With DFT-r2SCAN, we obtain for Cd on Ga's site next to Cd on Ga's site in wurtzite GaN [P63mc] (in its lowest form at each charge) (remark: the spin is unsure; not checked against measurements) a (1+/0) CTL above the VBM of 0.01 eV, a dε(+1/0)/dP, referenced to the VBM of -1 meV/GPa and a rate of change with pressure of E$_{C}$ − E$_{T}$ for the (+1/0) level of 36 meV/GPa.
Calculations on an O atom (bonded to 2 In and 2 Zn; 2.59 Å from the defect) at interstitial H (charge +1; as a hydroxyl; nearest metals Zn at 2.3 Å, In at 2.7 Å, Zn at 2.8 Å, In at 2.9 Å and Zn at 3.0 Å) in indium zinc oxide (amorphous, 1 In per 2 Zn) with LAK on r2SCAN geometries (remark: such values missed their lab check; a learned potential made the glass; includes a lasting rearrangement of the glass) yield a nuclear quadrupole coupling constant C_Q of ¹⁷O of -1.34 MHz.
With r2SCAN on HSE06 geometries, we obtain for the C$_{\mathrm{O}}$-S$_{\mathrm{O}}$ complex in baddeleyite-type hafnia (charge -1, spin 1/2, on the O site with 4 Hf at a mean 2.20 Å and the O site with 3 Hf at a mean 2.08 Å, about C1 symmetry, nucleus: Hf with 6 O at 2.10 to 2.23 Å, 1 C at 2.20 Å and 1 S at 3.02 Å, 2.2 Å from the atom with the most spin) (remark: this charge is never the stable one) a site spin magnetisation (Voronoi-cell integration) of 0.001 electrons.
With PBE0-D3(BJ) on r2SCAN+rVV10 geometries, we obtain for the reaction Al-O + H2 → Al-H + H-O of one molecule with one Al-O bond in a-HfAl$_{2}$O$_{5}$ (lowest value found among bonds of this type) (remark: barely checked against measurements; a learned potential made the glass; probably about 0.2 eV too low, to judge by coupled cluster on molecules; the search is unsure in glasses with a metal; includes a lasting rearrangement of the glass) an E$_{TS}$ (vs. free gas + empty glass) of 0.63 eV.
With DFT-r2SCAN, we obtain for an O atom (bonded to 1 In and 2 Ga; 2.71 Å from the defect) at interstitial H (charge -1; as a hydroxyl; nearest metals Ga at 2.6 Å, Ga at 2.6 Å, Ga at 2.8 Å, Ga at 2.8 Å and In at 3.0 Å) in indium gallium oxide (amorphous, 1 In per 5 Ga) (remark: such values missed their lab check; a learned potential made the glass; the structure isn't a minimum in HSE06; metals trap two of the electrons, and in HSE06 such forms are almost never as stable as charge +1; includes a lasting rearrangement of the glass) a nuclear quadrupole coupling constant C_Q of ¹⁷O of -4.59 MHz and an asymmetry parameter η of the electric field gradient tensor of 0.89.
Calculations on a Ga atom (bonded to 5 O; 3.91 Å from the defect) at an O vacancy with one H 2.2 Å away (charge -1; as H on metal; the missing O was bonded to 2 Ga and 1 Zn; the metals nearest to the vacant site are Ga at 1.6 Å, Ga at 1.7 Å, Zn at 2.4 Å, Ga at 3.0 Å and Ga at 3.1 Å) in gallium zinc oxide (amorphous, 5 Ga per 1 Zn) with DFT-r2SCAN (remark: such values missed their lab check; a learned potential made the glass; metals trap two of the electrons) yield a C_Q(⁷¹Ga) of -6.8 MHz and an asymmetry parameter η of the electric field gradient tensor of 0.42.
Calculations on the etch step (*Si)2SiI2 + I2(g) → (*Si)SiI3 + *SiI (I2 breaking the Si-Si back bond; once the site has reacted with 1 HI) on Si(111):H (1 H per top Si) (supercell cross-section 1.15 nm²) with RPBE//r2SCAN+rVV10 (remark: not checked against measurements; a ligand bridges two atoms, which the equation doesn't show; other bonds change too) yield a product energy minus the sum of the isolated reactant energies of 1.80 eV.
With RPBE//r2SCAN+rVV10, we obtain for the removal of one surface atom as H2O(g) on fluorinated (111) surface of bixbyite Y$_{2}$O$_{3}$ with 3.1 bridging F atoms per nm², following adsorption of 1.0 HF per nm² (1.94 nm^2 surface supercell) (remark: not checked against measurements; an upper bound) a ΔE$_{removal}$ at the most favorable site found, with any ligands drawn from the surface of 3.56 eV.
With r2SCAN+rVV10//rev-vdW-DF2, we obtain for Si$_{3}$H$_{8}$(ads) → SiH$_{3}$SiH$_{2}$SiH$_{2}$(ads) + H(ads) on Ti$_{5}$Si$_{3}$(0001) with mixed Si/Ti termination (remark: not checked against measurements; run without spin, with rev-vdW-DF2's change with spin added; the program warned about an electronic state; an adsorbate has partly split) a reaction energy relative to isolated adsorbed species, without coadsorbate interactions of -2.09 eV.
With DFT-HSE06, we obtain for the Ca$_{\mathrm{Zr}}$-F$_{\mathrm{O}}$ complex in monoclinic zirconium dioxide [P2$_{1}$/c, no. 14] (charge 0, spin 1/2, on the O site with 3 Zr at a mean 2.09 Å, about C1 symmetry, nucleus: O with 2 Zr at 2.06 to 2.14 Å, 1 O at 2.13 Å and 1 Ca at 2.36 Å, with the most spin) (remark: this charge is never the stable one) an isotropic ¹⁷O hyperfine constant A$_{iso}$ of -47.3 MHz, an electron–nuclear dipolar coupling constant T for ¹⁷O (A∥ = A$_{iso}$ + 2T) of -96.9 MHz, a ¹⁷O NQCC of -10.7 MHz, a η$_{Q}$ of 0.24, a site spin magnetisation (Voronoi-cell integration) of 0.614 electrons and a site-projected net spin of s character (PAW sphere) of 0.010 electrons.
With DFT-r2SCAN, we obtain for interstitial H (charge -1; with two electrons trapped on metals) in amorphous oxide with a metal composition of In:Ga:Zn = 4:2:3 (remark: not checked against measurements; a learned potential made the glass; without the cell's charged background, about 0.2 eV higher per unit of positive charge; with the core hole its sign may differ; most sites may ionize in a larger cell; some sites include a lasting rearrangement of the glass; most sites are probably less stable than at charge +1) an initial-state ΔE$_{B}$(O 1s) (mean for non-hydroxyl O within 4 Å of the defect, referenced to the same atoms in the defect-free cell, averaged over 24 sites) of -0.08 eV, an initial-state O 1s binding energy shift (averaged over non-hydroxyl O within 4 Å of the defect, relative to the same atoms in the defect-free structure, minimum of 24 sites) of -0.22 eV and an initial-state chemical shift of the O 1s binding energy (average for O up to 4 Å from the defect, OH groups excluded, relative to their own defect-free values, upper end of the range over 24 sites) of 0.13 eV.
Calculations on P substituting for Si, plus added H, near the interface of the HfO$_{2}$/SiO$_{2}$ stack on Si$_{0.75}$Ge$_{0.25}$(001) strained to Si (2.1 Å beneath interface 1 in Si$_{0.75}$Ge$_{0.25}$, upper (001) Si$_{0.75}$Ge$_{0.25}$–SiO$_{2}$ interface) with DFT-r2SCAN (remark: one site in one model; this method missed its lab check) yield a d(Si-H), q = 0 of 1.482 angstrom, a harmonic ν(Si-H) at charge state 0 of 2223 cm^-1, an anharmonically corrected Si-H stretching frequency, q = 0 of 2159 cm^-1, a harmonic vibrational frequency of the Si-D stretch, charge 0 of 1599 cm^-1 and an anharmonic Si-D stretch wavenumber at charge state 0 of 1566 cm^-1.